First-principles data

With HSE06, we obtain for an oxygen divacancy (Vac_O–Vac_O) in θ-Al2O3 (#12) (charge -1, spin 1/2, on the O site with 3 Al at a mean 1.83 Å and the O site with 3 Al at a mean 1.79 Å, about C1 symmetry, nucleus: Al with 3 O at 1.80 to 1.91 Å, 2.97 Å from the atom with the most spin) (remark: the isotropic part lacks core polarization) an aluminum-27 A-tensor principal value closest to zero of 153 MHz, an intermediate-magnitude principal component of A(²⁷Al) of 158 MHz and a largest-magnitude principal component of A(²⁷Al) of 187 MHz.

Calculations on a calcium dopant on an aluminum site (Ca_Al) in 2H-AlN (charge +1, spin 1, about Cs symmetry, nucleus: Al with 4 N at 1.85 to 1.91 Å, 1.91 Å from the atom with the most spin, mean of 2 alike) with HSE06 (remark: the isotropic part lacks core polarization) yield an aluminum-27 A-tensor principal value closest to zero of -13.2 MHz, an intermediate-magnitude principal component of A(²⁷Al) of -14.2 MHz and a largest-magnitude principal component of A(²⁷Al) of -14.6 MHz.